wurtzite AlN (P63mc), interstitial Fe | r2SCAN with HSE06 band edges | emission linewidth at 300 K for hole capture by the 0 charge state 0.72 eV
ZrSi2O6 (C2/c), Al incorporated on the Si sublattice | r2SCAN with HSE06 band edges (remark: further charges may be stable) | emission bandwidth at 300 K for electron capture by a center of charge 0 0.83 eV
B-Ta2O5, Er incorporated on the Ta sublattice | DD-RSH-CAM (remark: further charges may be stable) | emission bandwidth at 300 K for electron capture by a center of charge -1 0.82 eV
monoclinic AlNbO4, Cl incorporated on the O sublattice, 4i site at (0.37, 0, 0.81) | r2SCAN with HSE06 band edges (remark: further charges may be stable) | emission linewidth at 300 K for hole capture by the 0 charge state 0.69 eV